DFT results

| Formula | Space group | Functional | Surface energy γ of the lowest-energy face in its most stable termination [J/m^2] | Work function Φ for the most stable facet and termination [eV] |
|---|---|---|---|---|
| Ca-W-Ru-Os compound CaW₄Ru₄₅Os₆ | P-6m2 | DFT-r2SCAN | 1.14 | 1.89 |